| Formula | Space group | System | Functional | Remark | Result |
|---|---|---|---|---|---|
| a-InGaZnO (In:Ga:Zn = 3:1:2) | - | O atom (bonded to 1 In, 1 Ga and 2 Zn; 3.10 Å from the defect) at interstitial H (charge -1; as H on metal; nearest metals Zn at 1.7 Å, In at 2.0 Å, Ga at 2.9 Å, Zn at 2.9 Å and Zn at 3.2 Å) | DFT-r2SCAN | such values missed their lab check; a learned potential made the glass; usually not the lowest form at this charge | oxygen-17 quadrupolar coupling C_Q 3.32 MHz; EFG asymmetry parameter η 0.34 |
| clean (111) surface of copper | - | reaction AlMe2(OiPr) → AlMe2* + OiPr* (AlMe2(OiPr) = isopropoxodimethylaluminium), A = 0.88 nm², P = 10 Pa | transition-state theory on optB88-vdW//r2SCAN+rVV10 | r2SCAN+rVV10 missed its lab check on sticking probabilities; with estimated vibrations | decadic logarithm of the rate coefficient in s⁻¹ for reaction out of the adsorbed state at 250 °C 4.1 |
| primitive tetragonal LuRh₄B₄ | - | r²SCAN geometry | DFT-r2SCAN | - | ρ₀λ product along a (constant mean free path approximation) 13.1 ×10⁻¹⁶ Ω m²; ρ₀λ product along c (constant mean free path approximation) 15.1 ×10⁻¹⁶ Ω m²; resistivity scaling figure of merit ρλ (constant-λ approximation, from orientation-averaged σ) 13.7 ×10⁻¹⁶ Ω m² |
| thiophene adsorbed on bare Rh(111) | - | coverage 1.01 per nm², reacted: its S on 2 Rh, 1 of its C on 2 Rh, 3 of its C on 1 Rh, rearranged, and in the adsorbate 1 S-C bond opened | r2SCAN+rVV10 | this method missed its lab check; other products may be lower | reactive adsorption energy from the gas (negative if exothermic) -3.65 eV |
| H interstitial in low-density amorphous InGaZnO₄ (5.24 g/cm³) | - | average of all samples | DFT-r2SCAN | a learned potential made the glass; not checked against measurements; the RPA puts such levels lower in energy | conduction band minimum minus the (+1/-1) transition level from the lowest formation energy over sites in each charge state (only the hydride included for -1) -0.84 eV |
| a-SiO₂ terminated by OH at an areal density of 4.1 nm⁻² | - | band of the antisymmetric Si-O stretch of O bonded to two Si (one mode per cell) at the reacting site after the step O-H* + Si(nPr)(OMe)3 → O-Si(nPr)(OMe)2* + MeOH, 1.5 nm² supercell | DFT-PBEsol | not checked against measurements; one small patch, and a learned potential made the glass; the product may have lower forms; rough, from few k-points | infrared intensity per cell, sum of the two in-plane polarizations 98 km/mol |
| Ni2Al3 | P-3m1 | Ru on Al's site, the 2d Al site | DFT-r2SCAN | not checked against measurements | relative formation energy of Ru (most stable site = 0) under extreme Ni-rich conditions, at which a native defect forms at no energy cost 2.53 eV; relative formation energy of Ru (most stable site = 0) under extreme Al-rich conditions, at which a native defect forms at no energy cost 3.30 eV; defect formation energy relative to the lowest-energy Ru site, with chemical potentials halfway between their extremes 2.86 eV |
| the gas-phase dissociative ionization e⁻ + V(O)H → VH⁺ + O + 2 e⁻ | - | - | CCSD(T)//ωB97X-D3(BJ) | not checked against measurements; a large triples correction | 0 K thermochemical threshold energy 13.61 eV |
| the aqueous reaction CH3COOH + In(OH)2(OIn(OH)2(H2O))(H2O) → In(OH)2(OC(O)(CH3))(H2O) + In(OH)3(H2O) | - | undissociated molecules at 1 mol/L in pure water, no explicit solvent | ωB97M-V/C-PCM//B3LYP-D4 | checked against only a few measurements | ΔG of reaction (25 °C) 16.0 kJ mol⁻¹ |
| adsorbed CHCNCH on Al/Co-terminated CoAl(110) | - | - | rev-vdW-DF2 | this method missed its lab check | formation energy referenced to gas-phase CH₄, NH₃ and H₂ 4.05 eV |
| gaseous AlH(OH)2⁺ | - | doublet, cation of: hydridodihydroxoaluminium | ωB97X-D3(BJ) | a structure keeps a stray imaginary mode | center-to-ligand Al-H separation 1.726 Å; distance from the Al centre to the nearest ligand O atom 1.598 Å; maximum centre-to-ligand Al–O distance 1.684 Å; minimum H-Al-O angle 72 deg; largest angle subtended at Al by H and O 136 deg; O–Al–O angle 152 deg |
| gas-phase reaction AlH2Cl → AlHCl + H | - | - | PBE0-D3(BJ) | not checked against measurements | bond-breaking enthalpy at 298 K 330.2 kJ mol⁻¹; reaction entropy ΔS_r (298 K, 1 bar) 120 J/(mol K) |
| Mo | Im-3m | P migration by the interstitial mechanism, under 1 bar of P2, as if the solution stayed dilute and no compound formed | RPBE + harmonic transition-state theory on rescaled r2SCAN geometries and vibrations | not checked against measurements; the barrier differs much at the rougher settings that chose the path | base-10 logarithm of the permeability in atoms per meter per second at 100 °C -27.9; base-10 logarithm of the permeability in atoms per meter per second at 400 °C -7.9; base-10 logarithm of the permeability in atoms per meter per second at 800 °C 1.4 |
| gas-phase reaction GaH2(OtBu) → GaH2(OH) + Me2C=CH2 | - | - | transition-state theory on ωB97M-V//PBE0-D3(BJ) | not checked against measurements | log10 of the first-order rate coefficient at the high-pressure limit, in s⁻¹, at 200 °C -13.7; log10 of the first-order rate coefficient at the high-pressure limit, in s⁻¹, at 300 °C -8.9; log10 of the first-order rate coefficient at the high-pressure limit, in s⁻¹, at 400 °C -5.5 |
| CH₃N(ads) → CH₂N(ads) + H(ads) on Si-terminated IrSi(011) (axes b < a < c) | - | - | optB88-vdW//rev-vdW-DF2 | not checked against measurements | reaction energy with each species adsorbed separately -0.07 eV |
| a-Al₂O₃ with an OH site density of 7.2 sites/nm² | - | reaction OH* + PhSH → SPh* + H2O (PhSH = benzenethiol), 1.11 nm² surface unit cell | r2SCAN+rVV10 | not checked against measurements; one patch of a glass that a learned potential made; the slab has a lower form | reaction energy before product desorption, relative to the separated reactants -0.49 eV; E(separated products) − E(separated reactants) 0.01 eV; overall energy change from isolated reactants to isolated products (with annealing of the surface) -0.12 eV; energy required to desorb the gaseous product 0.50 eV |
| asymmetric 19.1° tilt grain boundary about [0001], (2 -3 1 0)/(1 -1 0 0) in hcp Ru | - | - | DFT-r2SCAN | - | largest Voronoi-vertex distance to the nearest nucleus 2.06 Å |
| pristine TiN(100) | - | reaction Mo(NtBu)2(NMe2)2 → Mo(NtBu)2(NMe2)* + NMe2* (Mo(NtBu)2(NMe2)2 = bis(tert-butylimido)bis(dimethylamido)molybdenum) at a full inhibitor layer of acetylacetone (enol) (bound by Hacac → C5H7O2* + ½ H2; 3.4 per nm²), less one molecule per cell,, 1.78 nm² surface unit cell | r2SCAN+rVV10 | an unconfirmed saddle | reacting Mo–N bond distance at the saddle point 2.84 Å; reacting N–Ti bond distance at the saddle point 2.54 Å |
| CHNH₂_ads → CNH₂_ads + H_ads on aluminum-terminated RuAl(100) | - | - | optB88-vdW//rev-vdW-DF2 | not checked against measurements | reaction energy with each species adsorbed separately 0.48 eV |
| MoOBr₂(ad) → MoOBr(ad) + Br(ad) on β-Mo₂N(001) (Mo/N-terminated) | - | - | r2SCAN+rVV10//rev-vdW-DF2 | the same calculation in rev-vdW-DF2 missed its lab check | activation energy (E_a) relative to the adsorbed reactant state 0.32 eV |
| the gas-phase dissociation In(NMe2)2 → In(NMe2) + NMe2 | - | - | ωB97M-V//ωB97X-D3(BJ) | not checked against measurements | BDE(0 K) 0.59 eV |
| tetragonal intermetallic YCoIn₅ | No. 123 | r²SCAN geometry | DFT-HSE06 | - | ρ₀λ product along a (constant mean free path approximation) 16.2 ×10⁻¹⁶ Ω m²; ρ₀λ product along c (constant mean free path approximation) 28.3 ×10⁻¹⁶ Ω m²; resistivity scaling figure of merit ρλ (constant-λ approximation, from orientation-averaged σ) 18.9 ×10⁻¹⁶ Ω m² |
| amorphous silicon oxycarbide with 9% C and no H (modelled as Si42C10O64) | - | reaction Si-C + H2O → Si-OH + H-C of one molecule with one Si-C bond, at one 1.89 Å bond picked as typical, with the attacked Si bonded to 3 O and 1 C, and the leaving C to 4 Si at angles of 107°, 114° and 117° to the bond | r2SCAN on r2SCAN+rVV10 geometries | the same calculation in r2SCAN+rVV10 missed its lab check on reaction energies; the glass is a bond-switching model | ΔE_r with respect to the isolated gas molecule and the empty glass host (exothermic if < 0) 0.96 eV |
| gas-phase dissociation BCl2(Me-amd) → BCl2 + Me-amd | - | Me-amd: N,N'-dimethylacetamidinato | PBE0-D3(BJ)//ωB97X-D3(BJ) | not checked against measurements | BDE(0 K) 5.25 eV |
| a-InGaZnO (In:Ga:Zn = 10:1:1) | - | In atom (neighbours O at 2.09, 2.13, 2.15, 2.23 and 2.27 Å; H at 1.98 Å; nearest metal In at 3.12 Å; 1.98 Å from the defect) at interstitial H (charge -1; as H on metal; nearest metals In at 2.0 Å, In at 2.0 Å, In at 2.5 Å, In at 3.0 Å and Zn at 3.1 Å) | r2SCAN ΔSCF | not checked against measurements; a learned potential made the glass; usually not the lowest form at this charge; without the cell's charged background, about 0.2 eV higher per unit of positive charge | In 3d chemical shift in binding energy, referenced to the average of all In sites in the defect-free film -0.38 eV |
| aqueous cleavage of the Si-F bond of Si(OSiH3)3-F (a cluster model of fluorinated SiO2) by water | - | in neat water with 3 additional explicit waters, associative route | LC-ωPBE-D3(BJ)/SMD//B3LYP-D4 | this method missed its lab check | Gibbs energy of the fourth transition state relative to the separated reactants (Si-F breaks and 2 H transfers, 25 °C) 64.5 kJ/mol; ΔG of the product complex vs. separated reactants (25 °C) 30.5 kJ mol⁻¹ |
| aqueous acid–base equilibrium [Cu(CH₂N₅)(H₂O)] ⇌ H⁺ + [Cu(CH₂N₅)(OH)]⁻ | - | ligand, in any protonation state: 5-aminotetrazolate | PBE0-D3(BJ)/SMD//B3LYP-D4 with 12 explicit outer waters | the same calculation in ωB97M-V/SMD missed its lab check; the method's mean absolute error on like measurements is 2.2 log units | pK_a at 25 °C 6.3 |
| zinc-blende SiGe | No. 216 | Co_Si, ordered alloy, total magnetic moment 2 μB for q = -1 and 3 μB for q = -2 | HISS + one-dimensional multiphonon theory with HSE06 coupling | the carrier changes its orbital on the way; other routes probably dominate; such values missed their lab check badly, and real capture can be far faster | electron capture cross-section σ_n at room temperature via direct multiphonon emission, defect charge q = -1 before capture 2.9e-23 cm² |
| beta-gallium oxide | No. 12 | diffusion of interstitial Zn, path: the lowest for long-range travel along one line, charge +2 | DFT-HSE06 | a rival form or path lies close; an unconfirmed saddle; not checked against measurements | lowest principal value of the migration dipole tensor, P_saddle − ⟨P_ground⟩ with the ground state averaged over its orientations (positive when it dilates the lattice) -14.9 eV; intermediate principal value of the saddle-point elastic dipole tensor relative to the orientation-averaged ground state (positive = expansive) -2.8 eV; maximum eigenvalue of the elastic dipole difference P_saddle − ⟨P_gs⟩, with ⟨ ⟩ the average over orientations (positive = expansive) 4.7 eV |
| threefold-coordinated Ge atom bonded to two Ge and one O, close to the GeO₂/Ge(001) interface | - | 0.9 Å into the Ge from interface 1, total charge 0, reaction: Ge-H + H′2 → Ge-H′ + HH′ | HISS | one path at one site in one model; an end point may not be fully relaxed; not checked against measurements | reaction energy ΔE_r (E_FS − E_IS) -0.16 eV |
| twin boundary on the (40-43) plane of WC-type MoP | - | - | PBEsol + Landauer transport | the same calculation in r2SCAN missed its lab check on pure metals' clean boundaries | Sharvin-corrected specific resistance 2.04 fΩ m²; mean probability of electron backscattering at the interface 58.1 %; Landauer conductance per unit area 0.2843 ×10¹⁵ S/m² |
| wurtzite GaN alloyed with Lu at 33.3% of the cation sites | - | (0001) epitaxial film, 0% biaxial strain, alloy modeled by one Ga₃₂Lu₁₆N₄₈ SQS | DFT (LDA) | not checked against measurements | k_t^2 10.9 % |